* uncovered W(110) compared with a SiOCH surrogate, methylated amorphous SiO2 carrying 2.8 Si-bound CH3 and 1.4 OH per nm², initial uptake of bis(ethylcyclopentadienyl)ruthenium after the inhibitor acetic acid (100 Pa; a layer with a one-molecule gap in each cell wherever it stays, which leaves SiOCH with none), precursor pressure of 10 Pa: transition-state theory on r2SCAN+rVV10 (no better than guessing on published processes) (remark: this method missed its lab check on sticking probabilities; first steps on ideal surfaces, not a film's selectivity; one patch of a glass that a learned potential made; the limits are for a further step that takes 1 s or no time; the slab may have a lower form; this approach missed its lab check on selectivity; uptake on SiOCH may be too high; uptake on W(110) is rough) lower bound on log10 of the ratio of uptake rates, W(110) to SiOCH, at 150 °C 1.2, upper estimate of log10 of the uptake rate on W(110) relative to SiOCH at 150 °C 5.1